Simulation summary

Task: estimate the RPBE//rev-vdW-DF2 result for the reaction HI* + O* → OH* + I* on Ni-terminated δ-Ni2Si(100) (axes b < a < c).
Answer: activation energy relative to the separately adsorbed reactants 0.10 eV